Ba₂NCl in R3̄m
functional: PET-OMAD-S (machine-learned potential)
C44: 20.11 GPa
Poisson's ratio from the Hill-averaged bulk and shear moduli: 0.303
longitudinal acoustic velocity (polycrystalline average): 3.574 km/s
transverse acoustic velocity vT in polycrystalline form: 1.902 km/s
Debye characteristic temperature from elastic data: 210.8 K

Rb₂CdF₂Cl₂ in I4/mmm, at 6 GPa
functional: r2SCAN+D4
lowest q = 0 optical phonon frequency ν_opt (minus sign if imaginary): 63.03 cm⁻¹
average high-frequency dielectric constant: 2.688
static refractive index n(0) averaged over directions: 1.639
Δn (ne − no): 0.061